DFT results

BaCaBiSbO₆ [R3, No. 146] by DFT (r2SCAN) → highest zone-center phonon frequency of the computed cell 670.3 cm⁻¹, energy relative to the composition-weighted average of Ca₂BiSbO₆ and Ba₂BiSbO₆ in their R-3 forms 25.35 meV atom⁻¹
LiAgNb₂O₆ [R3, No. 146] by DFT (r2SCAN) → highest zone-center phonon frequency of the computed cell 887.5 cm⁻¹
SrMgO₂ [I4₁/amd, No. 141] by SG4 → highest zone-center phonon frequency of the computed cell 478.1 cm⁻¹
Mo3WO12 [Cm] by hybrid DFT (HSE06) → highest zone-center phonon frequency of the computed cell 1060 cm⁻¹
Mg₂B₃ [C2/m, No. 12] by MACE-MPA-0 (machine-learned potential) → highest zone-center phonon frequency of the computed cell 1199 cm⁻¹
Mo3SiGe5 [C2] by DFT (r2SCAN) → highest zone-center phonon frequency of the computed cell 345.7 cm⁻¹, energy relative to the composition-weighted average of MoSi₂ and MoGe₂ in their P6222 forms 15.69 meV atom⁻¹
ordered GaP₀.₅Sb₀.₅ [I-42d, No. 122] by hybrid DFT (HSE06) → highest zone-center phonon frequency of the computed cell 359.8 cm⁻¹
C2BiSbO6 [R3m] by rVV10 → highest zone-center phonon frequency of the computed cell 1410 cm⁻¹
Na3LiH4Se4 [P1] by DFT-PBEsol → highest zone-center phonon frequency of the computed cell 2297 cm⁻¹, energy relative to the composition-weighted average of LiHSe and NaHSe in their Cc forms 6.901 meV atom⁻¹
AuNa₃ [I4/mmm, No. 139] by PET-MAD-S 1.6 (machine-learned potential) → highest zone-center phonon frequency of the computed cell 205.6 cm⁻¹
NaLi₂VS₂Se₂ [Cmm2, No. 35] by DFT (r2SCAN) → highest zone-center phonon frequency of the computed cell 512.9 cm⁻¹, energy relative to the composition-weighted average of Li₃VS₂Se₂ and Na₃VS₂Se₂ in their Cmm2 forms -3.467 meV atom⁻¹
RbCl [P63/mmc] by DFT-PBEsol → highest zone-center phonon frequency of the computed cell 145.5 cm⁻¹